First-principles data

With dielectric-dependent range-separated hybrid r2SCAN, we obtain for Mo vacancy in freestanding monolayer 2H-MoS2 (remark: such values missed their lab check) a (1+/0) defect level above the top of the valence band of 0.34 eV, a (1+/0) defect level below the bottom of the conduction band of 2.41 eV, a (+1/0) charge transition level relative to the vacuum level of -6.31 eV, a (0/1-) defect level above the top of the valence band of 1.50 eV, a (0/1-) defect level below the bottom of the conduction band of 1.26 eV and a (0/-1) charge transition level relative to the vacuum level of -5.16 eV.